| crystal | space group | method | energy width ΔE of the hyperbolic window [eV] | mean ε2 over 800–2500 nm (interband only, no Drude term) |
|---|---|---|---|---|
| hexagonal ZnSc6As2 | P-62m, No. 189 | r2SCAN meta-GGA | 0.00 | 21 |
| Fe3Ni4Zn | Pmmm | r2SCAN meta-GGA | 0.00 | 34 |
| tetragonal Ga7Ba2Si | P-4m2, No. 115 | r2SCAN meta-GGA | 0.00 | 29 |
| orthorhombic Pt8La2B | Amm2, No. 38 | r2SCAN meta-GGA | 0.00 | 41 |
| Y5Sn11 | Immm | r2SCAN meta-GGA | 0.00 | 50 |
| Y2Rh5Zn2Sb | P4/mbm | r2SCAN meta-GGA | 0.00 | 36 |
| Ca2MgIr3 | P63/mmc | r2SCAN meta-GGA | 0.00 | 41 |
| orthorhombic AgHf2N | Cmcm, No. 63 | r2SCAN meta-GGA | 0.00 | 32 |
| orthorhombic Bi2Y3Te | Immm, No. 71 | r2SCAN+rVV10 | 0.00 | 1.9 |
| rhombohedral Al2ZnPt4Y | R-3m, No. 166 | r2SCAN meta-GGA | 0.00 | 39 |
| orthorhombic Al16Pt9Y2 | Immm, No. 71 | r2SCAN meta-GGA | 0.00 | 35 |
| orthorhombic InTa7 | Cmmm, No. 65 | r2SCAN meta-GGA | 0.00 | 48 |
| tetragonal Zn8Ni4Sr | I4/mmm, No. 139 | r2SCAN meta-GGA | 0.00 | 27 |
| tetragonal Ga2InMg | P4/mmm, No. 123 | r2SCAN meta-GGA | 0.00 | 76 |
| tetragonal Zn2AuLa3 | P4/mmm, No. 123 | r2SCAN meta-GGA | 0.00 | 37 |
| AgAu4Zn8 | Pmm2 | r2SCAN meta-GGA | 0.00 | 55 |